DFT results

r2SCAN with semicore states predicts that an O atom (bonded to 1 In, 1 Ga and 2 Zn at 1.92 to 2.13 Å) in amorphous InGaZnO4 (a-InGaZnO4) (melt-quench model no. 7, without defects) (remark: such values missed their lab check; a learned potential made the glass) has an electric quadrupole coupling constant C_Q of the O-17 nucleus of 1.77 MHz.